| compound | symmetry | case | method | remark | result |
|---|---|---|---|---|---|
| InGaZnO4 (amorphous, low density, 5.24 g/cm³) | - | In atom (with a share of the trapped electrons; neighbours O at 2.07, 2.22 and 2.26 Å; nearest metal In at 2.81 Å; 4.02 Å from the defect) at an O vacancy holding one H (charge -1; as H on metal; the missing O was bonded to 2 Ga and 1 Zn; nearest metals Ga at 1.8 Å, Zn at 2.0 Å, Ga at 2.8 Å, Zn at 3.1 Å and Zn at 3.6 Å) | HSE06 ΔSCF on r²SCAN geometries | not checked against measurements; a learned potential made the glass; it may ionize in a larger cell; metals trap two of the electrons, and in HSE06 such forms are almost never as stable as charge +1; without the cell's charged background, about 0.2 eV higher per unit of positive charge | core-electron binding energy shift ΔCEBE of In 3d from the In mean in the defect-free film -0.58 eV |
| gas-phase EI fragmentation pathway C6F14 + e⁻ → CF3CFCF2CF2CF2CF3 + F⁺ + 2e⁻ | - | parent molecule: perfluorohexane | ωB97M-V//ωB97X-D3(BJ) | - | minimum energy thermochemically required for the reaction at 0 K 22.34 eV |
| a-SiO2 surface covered with fluorine at 4.1 atoms/nm² | - | (dimethylamino)trimethylsilane adsorbed, 1.45 nm² cell, gas at 10 Pa | transition-state theory on ωB97M-V//r²SCAN+rVV10 | not checked against measurements; one patch of a glass that a learned potential made; the slab has a lower form | base-10 logarithm of the equilibrium fractional coverage of the intact adsorbate at 250 °C, without reactions -7.8 |
| GaN:Li,Zr (4.17 and 8.33 cat%, respectively), layered hexagonal structure with the layers fixed flat | - | stress-free, one quasi-random Ga42Zr4Li2N48 cell | PBEsol | not checked against measurements | unit-cell parameter a 3.352 Å; c-axis length 4.686 Å |
| reaction Ir(cod)(Cp)* → Ir(Cp)* + cod* on Ir(211) | - | cod: 1,5-cyclooctadiene | harmonic transition-state theory on RPBE//rev-vdW-DF2 | a lower path, on which other bonds change too, may exist; only an estimate, as no saddle converged | log10 k_fwd (s⁻¹) at 200 °C -20.1; log10 k_fwd (s⁻¹) at 300 °C -14.0; log10 k_fwd (s⁻¹) at 400 °C -9.6; 300 °C reverse rate constant per site at unit coverages, log10(k/s⁻¹) -41.5; log10 of the reaction probability per gas-surface collision at 300 °C -33.3 |
| m-Nb12O29 | - | - | rev-vdW-DF2 | not checked against measurements; has imaginary modes; open d shells are described poorly without a U | formation energy -2.8 eV atom⁻¹ |
| Ruddlesden-Popper Sr5Ti4O13 | - | stress-free, space group Ccce, the ideal Ruddlesden-Popper cell's axes a ≤ b, single domain at 0 K and fixed strain | LDA | the same calculation in r2SCAN+rVV10 missed its lab check; functionals disagree over twofold along one direction; functionals disagree on whether it's polar; the soft mode is very sensitive to the pseudopotentials | static κ along the a axis 288; static dielectric constant along b 288; c-axis static κ 44.3 |
| gas-phase reaction TaCl4(OEt) → TaCl4(OH) + C2H4 | - | - | CCSD(T)//PBE0-D3(BJ) | not checked against measurements | heat of reaction at 298 K (ΔH, negative if exothermic) 82.7 kJ/mol |
| aqueous cleavage of the Si-Si bond of Si(OH)-Si under the dimer of a nine-atom cage cut from Si(100) and capped with H (a cluster model of silicon) by HF | - | 3 further explicit waters, etchant at 1 mol/L, associative path | ωB97M-V/C-PCM//B3LYP-D4 | this method missed its lab check; in ωB97M-V/SMD it lies below a neighboring minimum, so is no barrier from that side | ΔG(separated reactants → TS1) for Si-F formation with 2 H transfers at 25 °C 64.4 kJ/mol |
| m-ZrO2(001) surface hydroxylated with 7.5 bridge-bonded OH per nm² | - | reaction O-HfCl3* + H2O → O-HfCl2(OH)* + HCl (co-reactant's ligand exchange; following O-H* + HfCl4 → O-HfCl3* + HCl; the grafted Hf is bonded to two O and one OH of the surface), 1.07 nm² cell | HSE06-D3(BJ)//r²SCAN+rVV10 | r2SCAN+rVV10 missed its lab check on barriers; a higher saddle may lie on the way; a lower path may exist; other bonds change too; the barrier may be largely the molecule's release from another site | activation barrier from the adsorbed state 1.04 eV; relative energy of the transition state (zero = separated reactants) -0.13 eV; activation energy of the reverse reaction starting from an intermediate 0.89 eV; overall activation energy, largest rise from any state to a later one, with desorption included 1.24 eV |
| otherwise Cl-covered Si(001) with a (2×1) reconstruction | - | reaction H2S(g) → SH* + H* (dissociative adsorption) at the two atoms of one dimer (bare Si and bare Si), 2.36 nm² cell | rev-vdW-DF2//r²SCAN+rVV10 | not checked against measurements | E_ads before reaction (negative = bound) -1.14 eV; product energy referenced to the separated reactants -2.56 eV |
| reaction Mo(N(CH3)2)4* → Mo(N(CH3)2)3* + N(CH3)2* on Si-terminated tetragonal MoSi2(112) precovered with 15.7 Si per nm² | - | 1.65 nm² cell | harmonic transition-state theory on r²SCAN+rVV10//rev-vdW-DF2 | the same calculation in rev-vdW-DF2 missed its lab check on clean surfaces' barriers; the barrier may be too high, as the path starts above the reactants' lowest state; the search may have missed a lower arrangement of the layer; the layer is metastable | log10 of the reaction probability per gas-surface collision at 300 °C 0.0 |
| solid B3N3H3Br3 (SMILES BrB1NB(Br)NB(Br)N1) | - | molecular crystal, space group Pnma, 4 formula units per primitive cell | PBE0-D4//rev-vdW-DF2 | the same calculation in rev-vdW-DF2 missed its lab check on differences between like compounds | static sublimation energy without vibrational contributions 94.7 kJ/mol; ΔH_sub(298 K) 91.0 kJ/mol; D4 dispersion correction to the static sublimation energy 92.0 kJ/mol |
| Ge | Fd-3m | Sb on Ge's site at the extrinsic stacking fault on (111), charge +1, relative to its site in the bulk | HSE06 on r²SCAN geometries (VASP) | not checked against measurements | E_seg (cubic stacking, 1.2 Å from the fault midplane) -0.023 eV; E_seg (hexagonal stacking, 2.0 Å from the fault midplane) -0.048 eV |
| perovskite phase of CaHfO3 | - | (111) film at +2% biaxial strain, space group P21/c, pseudocubic axes a ≤ b ≤ c | PBEsol on r²SCAN+rVV10 geometries | this method missed its lab check | optical dielectric constant along the a axis 4.45; electronic dielectric constant ε_∞ along b 4.45; high-frequency dielectric constant along c 4.41 |
| splitting of surface-bound HCOOH into surface-bound COOH and one H adatom on Ru(0001) with C6H5C2H5 preadsorbed at an areal density of 1.3 nm⁻² | - | 1.59 nm² cell, PhEt: ethylbenzene | harmonic transition-state theory on rev-vdW-DF2 | this method missed its lab check on clean surfaces' barriers; any barrier to entering the layer is left out | log10 of the probability of reaction per impinging gas molecule at 300 °C, provided the layer does not block it -0.1 |